Simulation summary

Crystal  Symmetry  System  Theory  Remark  Result
the aqueous cleavage of the Si-O bond of Si(CH3)3-OSiH3 (a cluster model of a low-k organosilicate) by NH2O⁻  -  3 further explicit waters, etchant at 1 mol/L, associative path  LC-ωPBE-D3(BJ)/SMD//B3LYP-D4  this method missed its lab check  Gibbs energy of the reactant complex relative to the separated reactants (25 °C) 32.8 kJ/mol; Gibbs energy of the first transition state relative to the separated reactants (Si-O forms, 25 °C) 53.3 kJ/mol; Gibbs energy of the intermediate relative to the separated reactants (adduct, 25 °C) 48.2 kJ/mol; Gibbs energy of the second transition state relative to the separated reactants (Si-O breaks, 25 °C) 64.2 kJ/mol; Gibbs energy of the product complex relative to the separated reactants (25 °C) 13.2 kJ/mol
reaction of adsorbed AlH(CH3)2Cl with adsorbed Cu to form adsorbed AlH(CH3)Cl and adsorbed Cu(CH3) on the Al-terminated (001) surface of θ-phase CuAl2  -  -  optB88-vdW//rev-vdW-DF2  the same calculation in rev-vdW-DF2 missed its lab check; an adsorbate has partly split; the surface itself rearranges; further bonds break past the saddle  activation barrier from the separately adsorbed reactants 0.94 eV
Li2Pd3B  P4332  r2SCAN structure  LAK + Boltzmann transport with a constant relaxation time  the same calculation in r2SCAN missed its lab check on Hall coefficients for a constant mean free path  ordinary weak-field Hall coefficient at 295 K (negative if electron-like) -20.1 ×10⁻¹⁰ m³/C
amorphous indium gallium zinc oxide with an atomic ratio of In:Ga:Zn = 1:1:2  -  O atom (bonded to 2 Ga and 1 Zn; 2.97 Å from the defect) at an O vacancy holding one H (charge +1; as H on metal; the missing O was bonded to 2 Ga and 1 Zn; nearest metals Ga at 1.7 Å, Ga at 1.9 Å, Zn at 2.0 Å, In at 3.2 Å and Zn at 3.4 Å)  HSE06 on r²SCAN geometries  such values missed their lab check; a learned potential made the glass  quadrupole coupling C_Q of ¹⁷O 4.86 MHz
low-density a-InGaZnO4 (ρ = 5.53 g/cm³)  -  O atom (neighbours Ga at 1.81 Å (which has 4 O), Ga at 1.86 Å (3 O), In at 2.14 Å (6 O); 3.06 Å from the defect) at an O vacancy (charge 0; the missing O was bonded to 1 Ga and 2 Zn; nearest metals Ga at 1.4 Å, Zn at 1.8 Å, Ga at 2.9 Å, Zn at 3.1 Å and Ga at 3.8 Å)  DFT (r2SCAN)  such values missed their lab check; a learned potential made the glass  quadrupole coupling C_Q of ¹⁷O 5.15 MHz; field-gradient asymmetry η 0.55
the aqueous equilibrium [Zn(H2O)6]²⁺ + C2H7NO ⇌ [Zn(C2H7NO)(H2O)4]²⁺ + 2 H2O  -  ligand, in any protonation state: ethanolamine  ωB97M-V/C-PCM//B3LYP-D4 with no outer waters  the same calculation in ωB97M-V/SMD missed its lab check  log10 of the binding constant at 25 °C 7.8
YCuP2  P4/nmm  -  DFT (r2SCAN)  -  lattice constant a 3.716 Å; lattice constant c 9.770 Å
gas-phase reaction BaI2 → BaI + I  -  -  a collision-limit estimate on ωB97M(2)//PBE0-D3(BJ)  not checked against measurements  log10 of an upper bound on the high-pressure rate constant in s⁻¹ (200 °C) -23.9; log10 of an upper bound on the high-pressure rate constant in s⁻¹ (300 °C) -17.1; log10 of an upper bound on the high-pressure rate constant in s⁻¹ (400 °C) -12.2
fluorinated beta-Ga2O3(010), 11.6 F/nm²  -  ligand transfer F* + Al(CH3)3 → CH3* + AlF(CH3)2, which hands CH3 to a top Ga atom (originally bonded to 3 F and 2 O), surface unit cell of 1.37 nm²  HSE06-D3(BJ)//r²SCAN+rVV10  r2SCAN+rVV10 missed its lab check on barriers; a ligand has nearly transferred in the adsorbed state; the saddle may be that of another motion; the surface is metastable, as it has a lower form  activation barrier (from the adsorbed state) 0.24 eV
BaSi  Cmcm  r2SCAN structure, axes c < a < b  LAK  -  ballistic conductance per area (across the (111) plane) 0.0914 ×10¹⁵ S/m²
the second transition state in the aqueous cleavage of the Ge-O bond of Ge(GeH3)3-OH (a cluster model of germanium) by HF with H3O⁺  -  3 further explicit waters, etchant at 1 mol/L, its parts already together, associative path; at this point: Ge-O breaks and H transfer  ωB97M-V/SMD//B3LYP-D4  -  Ge-O Wiberg bond order (bond to the leaving group) 0.17; intrinsic atomic orbital charge on the central Ge 0.44 e; intrinsic atomic orbital charge on the leaving O -0.75 e
a-HfO2 (6.7 OH/nm²)  -  reaction [C4H10O3P]H* + Hf(MeCp)2Me(OMe) → [C4H10O3P]Hf(MeCp)2(OMe)* + CH4 (Hf(MeCp)2Me(OMe) = methoxo(methyl)bis(methylcyclopentadienyl)hafnium) at a full inhibitor layer of butylphosphonic acid (bound by BuPO3H2 + OH* → PC4H10O3* + H2O; 3.3 per nm²), 1.19 nm² surface unit cell  rev-vdW-DF2//r²SCAN+rVV10  not checked against measurements; one patch of a glass that a learned potential made; other bonds change too  reaction energy (from the separated reactants to the adsorbed products) -0.99 eV; reaction energy (from the separated reactants to the separated products) -1.72 eV
cell of 16 MgO formula units in the NaCl structure with 4 Be substituting for Mg  -  one quasi-random cell, (111) film at 0% biaxial strain, space group P1, pseudocubic axes a ≤ b ≤ c, single domain at 0 K and fixed strain  DFT-PBEsol  the same calculation in r2SCAN+rVV10 missed its lab check; for one orientation of the dopants; r2SCAN+rVV10 misses the rise in permittivity seen in real (Be,Mg)O films  mean static permittivity 10.2; static permittivity normal to the film 9.58; static permittivity along a 9.80; static permittivity along b 10.3; static permittivity along c 10.6
cubic Cu (copper)  Fm-3m, cubic  interstitial fluorine (F_i) diffusion, at 1 bar F2, assuming a dilute solution and no compound formation  r²SCAN + harmonic transition-state theory  not checked against measurements  log10 of the permeability in atoms/(m s) (100 °C) 12.5; log10 of the permeability in atoms/(m s) (400 °C) 15.1; log10 of the permeability in atoms/(m s) (800 °C) 16.3
volume diffusion of N in fcc Rh  -  -  RPBE  the same calculation in r2SCAN missed its lab check  energy of the substitutional N above the most stable state of N there 1.31 eV; energy of the interstitial N above the most stable state of N there 0.00 eV
diamond cubic silicon  -  silicon–germanium complex (Si_i–Ge_Si), charge +1, spin 1/2, about Cs symmetry, nucleus: Si with 6 Si at 2.41 to 2.53 Å, part of the defect and with the most spin  hybrid DFT (HSE06)  this charge is never the stable one  net spin on the atom (in its Voronoi cell) 0.246 electrons; net s spin on the atom (in its PAW sphere) 0.010 electrons; net p spin on the atom (in its PAW sphere) 0.087 electrons; net d spin on the atom (in its PAW sphere) 0.006 electrons